When Ru(10-15) with adsorbed CH3C(CH)C(CH2)CH3 is calculated with rev-vdW-DF2 (remark: this method missed its lab check), the formation energy referenced to gas-phase CH4 and H2 is 3.45 eV.

When Ti(NMe2)4 adsorbed on Si(100)-(2×1), with one F on each dimer atom (adsorbed without dissociation, 0.85/nm²) is calculated with r²SCAN+rVV10 (remark: partly dissociated, with a bond stretched by over 18%; at best metastable, as a reacted form is lower in r2SCAN+rVV10), the adsorbate charge state from Bader charge analysis (net charge, electron gain negative) is 0.13 e and the shift in the local vacuum level above the surface upon adsorption is -1.70 eV.

We ran HSE on the Fe_Ga–H_i complex in monoclinic Ga2O3 (charge +1, spin 5/2, on the Ga site with 6 O at a mean 2.00 Å, about Cs symmetry, nucleus: Ga with 6 O at 1.93 to 2.08 Å, 3.06 Å from the atom with the most spin, mean of 2 alike) (remark: the isotropic part lacks core polarization) and found that its Fermi contact term for ⁶⁹Ga is 3.81 MHz and its ⁶⁹Ga anisotropic hyperfine parameter b (A∥ = a + 2b) is 0.74 MHz.

When an N atom (in C6H19N3Sb; bonded to 2 C and Sb; accepting an H bond from O) of reacted Sb(NMe2)3 (turned into C6H19N3Sb (with H from the slab, on O)) on silanol-terminated SiO2 (α-cristobalite, (101) face) with 4.9 single ≡Si–OH sites per nm² (adsorption density 0.61 nm⁻²) is calculated with r²SCAN on r²SCAN+rVV10 geometries (remark: other products may be lower; less sure, as electrons probably drifted into a level that the hole pulls down), the q_Bader(N) with the core hole (hole charge included) is -1.19 e and the gain in QTAIM electron population of the adsorbate due to the core hole (exaggerates the charge transfer) is 0.14.

When an O atom (bonded to 1 In, 1 Ga and 1 Zn; 2.48 Å from the defect) at an O vacancy holding two H (charge +2; as one H on metal and a hydroxyl; the missing O was bonded to 2 In, 1 Ga and 1 Zn; nearest metals Zn at 2.0 Å, Ga at 2.1 Å, In at 2.6 Å, In at 2.7 Å and Ga at 3.3 Å) in InGaZnO4 in a low-density amorphous state at 4.75 g/cm³ is calculated with r²SCAN (remark: not checked against measurements; a learned potential made the glass; without the cell's charged background, about 0.2 eV higher per unit of positive charge; with the core hole its sign may differ), the initial-state ΔBE(O 1s) vs. the O mean in the defect-free film is -0.25 eV and the O 1s BE shift (initial state only, same atom, defective minus pristine) is 0.33 eV.

We ran DD-PBE0 on HSE06 geometries on the Ge_Al–V_Al complex in alpha-Al2O3 (R-3c) (charge +1, spin 3/2, about C3 symmetry, nucleus: Al with 6 O at 1.82 to 2.00 Å, 1.93 Å from the atom with the most spin, mean of 3 alike) (remark: a state with opposed spins is lower; the ground state is unsure; the isotropic part lacks core polarization) and found that its isotropic ²⁷Al HFCC is -8.39 MHz and its ²⁷Al anisotropic hyperfine constant b (A∥ = a + 2b) is 0.49 MHz.

When tetragonal (P42/nmc) Hf0.5Zr0.5O2 with La on 12.5% of the cation sites and W on 6.25% of the cation sites (stress-free, one quasi-random Hf13Zr13La4W2O64 cell) is calculated with r²SCAN+rVV10 (remark: not checked against measurements; the tetragonal cell is distorted, and is tetragonal only on average), the computed energy gap (counting any defect levels) is 3.33 eV.

When the etch step *NH + HBr(g) → Br (on 1 Al) + *NH-H (HBr splitting its H-Br bond; once the site has reacted with 1 HBr) on bare AlN(10-10) (0.93 nm² cell) is calculated with r²SCAN+rVV10 (remark: charges from the smooth valence density), the Bader charge of the reacting Al atom at the transition state is 2.38 e, the Bader charge of the reacting N atom at the transition state is -2.00 e, the Bader charge of the reacting Br atom at the transition state is -0.40 e and the Bader charge of the reacting H atom at the transition state is 0.28 e.

When a Ga atom (neighbours O at 1.82, 1.84, 1.87 and 1.93 Å; nearest metal Zn at 2.98 Å; 4.17 Å from the defect) at an O vacancy (charge +1; the missing O was bonded to 1 In, 1 Ga and 1 Zn; nearest metals Ga at 1.7 Å, In at 2.1 Å, Zn at 2.4 Å, In at 3.5 Å and In at 3.5 Å) in amorphous In-Ga-Zn-O (In:Ga:Zn = 1:1:4) is calculated with LAK on r²SCAN geometries (remark: not checked against measurements; a learned potential made the glass; it may ionize in a larger cell; the isotropic part lacks core polarization; this form is never the stable one in HSE06), the ⁶⁹Ga isotropic hyperfine coupling constant is 56.3 MHz, the smallest-magnitude ⁶⁹Ga A-tensor principal value is 53.5 MHz, the intermediate-magnitude principal component of the gallium-69 hyperfine interaction is 53.7 MHz and the largest-magnitude ⁶⁹Ga A-tensor principal component is 61.7 MHz.

We ran r²SCAN+rVV10//rev-vdW-DF2 on scission of surface-bound Al(CH2CHCH2)I into surface-bound AlI and CH2CHCH2 on the Al/Co termination of CoAl(110) (remark: the same calculation in rev-vdW-DF2 missed its lab check; an earlier saddle may be higher; the slab's lower magnetic state isn't used) and found that its barrier height from the adsorbed reactant to the transition state is 0.37 eV.

When a free-standing 0.76 nm thick (110) film of Cu (Fm-3m) (6 atomic layers, with 5.5 F atoms/nm² adsorbed in an ordered layer on the top face) is calculated with r²SCAN, the F height above the topmost atom of the film is 1.43 Å and the smallest F adatom–Cu nearest-neighbour separation is 1.92 Å.

We ran transition-state theory with Eckart tunneling on PW6B95-D3(BJ)//ωB97X-D3(BJ) on the gas-phase reaction CH3CH2SH + Si(OCH3)(OSiH3)3 → Si(OH)(OSiH3)3 + CH3CH2SCH3 (second reactant: a molecular model of a methoxy group; surface modeled: silica) (remark: not checked against measurements) and found that its log₁₀ of the rate coefficient in cm³ molecule⁻¹ s⁻¹ at 100 °C in the high-pressure limit is -54.0, its log₁₀ of the rate coefficient in cm³ molecule⁻¹ s⁻¹ at 200 °C in the high-pressure limit is -46.0, its log₁₀ of the rate coefficient in cm³ molecule⁻¹ s⁻¹ at 300 °C in the high-pressure limit is -40.8 and its log₁₀ of the rate coefficient in cm³ molecule⁻¹ s⁻¹ at 400 °C in the high-pressure limit is -37.0.

When an F atom (bonded to 3 Mo of the surface) of reacted SiF4 (split into F3Si (on Mo) and F (on Mo)) on bare Mo(110) slab (adsorption density 0.89 nm⁻²) is calculated with PBEsol ΔSCF on r²SCAN+rVV10 geometries (remark: its lab check passed, but had no case like this; other products may be lower), the E_B(F 1s) (E_F = 0, calibrated to one experimental line) is 684.73 eV.

When the reaction O-H* + HfCp2Me2 → O-Hf(C5H5)Me2* + CpH (HfCp2Me2 = bis(cyclopentadienyl)dimethylhafnium) at a full inhibitor layer of bis(dimethylamino)dimethylsilane (bound by SiMe2(NMe2)2 + H* → SiC4H12N* + C2H7N; 1.7 per nm²) on a-HfO2 (6.7 OH/nm²) (A = 1.19 nm², P = 10 Pa) is calculated with transition-state theory on optB88-vdW//r²SCAN+rVV10 (remark: not checked against measurements; an upper limit; from a constrained structure, not a true saddle; includes a rearrangement of the surface; one patch of a glass that a learned potential made; the true top may be higher; with estimated vibrations), the lg(k/s⁻¹) for the reaction starting from the adsorbed state, 250 °C is -13.2.

When adsorbed SiF3CH3 on silicon-terminated MoSi2(10-11) (hexagonal polymorph) is calculated with RPBE//rev-vdW-DF2 (remark: the same calculation in rev-vdW-DF2 missed its lab check), the adsorption energy (negative values indicate binding) is 0.09 eV and the E_f (vs. CH4(g), SiH4(g), HF(g), H2(g)) is -3.28 eV.

When H diffusion along the Σ11 symmetric tilt grain boundary of fcc Al with boundary plane (113) and tilt axis [1-10] is calculated with r²SCAN (remark: this method missed its lab check), the Q along [1-10] (formation + migration) is 0.20 eV, the Q along [33-2] (formation + migration) is 0.34 eV, the activation energy in the easiest direction minus the bulk value is -0.01 eV and the activation energy in the easiest direction minus the bulk value, plus the segregation energy is -0.26 eV.